With HSE06-D3(BJ)//r2SCAN+rVV10, we obtain for the reaction GeH4(g) → GeH3* + H* (dissociative adsorption) at the two atoms of one dimer (bare Ge and bare Ge) on clean Si₀.₅Ge₀.₅(001)-(2×1) strained to Si (−2.0%) (2.36 nm² slab cell) (remark: not checked against measurements; one random arrangement of the alloy) an adsorption energy prior to reaction, negative for binding of -0.45 eV and an energy of the product relative to the separated reactants of -1.74 eV.

With r2SCAN+rVV10, we obtain for the etch step (*Si)2(*SiI)SiI + I2(g) → (*Si)2SiI2 + *SiI2 (I2 breaking the Si-Si dimer bond) on Si(100)-(2×1):I with one I on each dimer atom (lateral cell area of 1.18 nm²) (remark: not checked against measurements; includes the strain of a crowded layer) a pre-reaction adsorption energy, negative for a bound state of -0.37 eV.

With r2SCAN+rVV10, we obtain for the reaction O-Sn(NMe2)3* + H2O → O-Sn(NMe2)2(OH)* + HNMe2 (co-reactant's ligand exchange; following O-H* + Sn(NMe2)4 → O-Sn(NMe2)3* + HNMe2; the grafted Sn is bonded to one O of the surface) on OH-terminated α-cristobalite SiO₂(101), 4.9 single SiOH/nm² (1.63 nm² slab cell) (remark: not checked against measurements) an adsorption energy prior to reaction, negative for binding of -0.78 eV, an energy of reaction between isolated reactants and isolated products of -0.11 eV, an energy of reaction from isolated reactants to isolated products, at the best site identified of -0.32 eV, a reaction energy from separated reactants to adsorbed products, before desorption of -0.90 eV and a desorption energy E_des (gaseous product) of 0.80 eV.

With RPBE//r2SCAN+rVV10, we obtain for the reaction SiH4(g) → SiH3* + H* (dissociative adsorption) at the two atoms of one dimer (bare Ge and bare Ge) on otherwise Cl-covered Ge(001) with a (2×1) reconstruction (2.56 nm² slab cell) (remark: not checked against measurements; the adsorbed state is at another site) an adsorption energy prior to reaction, negative for binding of 0.15 eV.

With rev-vdW-DF2//r2SCAN+rVV10, we obtain for the reaction Mo(CO)6 → Mo(CO)5* + CO (neutral ligand's displacement) on β-Si3N4(0001) with 6.0 NH2 and 6.0 NH per nm² (1.50 nm² cell) (remark: not checked against measurements) an adsorption energy prior to reaction, negative for binding of -0.33 eV, an energy of reaction between isolated reactants and isolated products of 0.43 eV, an energy of reaction from isolated reactants to isolated products, at the best site identified of 0.19 eV, a reaction energy from separated reactants to adsorbed products, before desorption of 0.32 eV and a desorption energy E_des (gaseous product) of 0.11 eV.

With rev-vdW-DF2//r2SCAN+rVV10, we obtain for the etch step *Hf + *NH2 + HF(g) → *Hf-F + NH3(g) (HF turning NH2 into NH3) on monoclinic HfO₂(001) after amination, with 3.8 bridging NH₂ and 3.8 bridging OH per nm² (lateral cell area of 1.06 nm²) (remark: not checked against measurements; the surface is metastable, as it has a lower form) a pre-reaction adsorption energy, negative for a bound state of -0.33 eV, an E_rxn, isolated reactants to isolated products of -0.32 eV, an energy of reaction at the most favorable site found, from isolated reactants to desorbed products of -1.03 eV and a reaction energy from the separated reactants to the adsorbed products, before desorption of -1.39 eV.

With ωB97M-V//r2SCAN+rVV10, we obtain for the reaction SiH4(g) → SiH3* + H* (dissociative adsorption; SiH3 goes to the C atom and H to the Si atom) at two bonded surface atoms (bare Si and bare C) on otherwise hydrogen-covered 4H-SiC(112̄0) (1.07 nm² slab cell) (remark: not checked against measurements) an adsorption energy prior to reaction, negative for binding of -0.44 eV and an energy of the product relative to the separated reactants of -2.89 eV.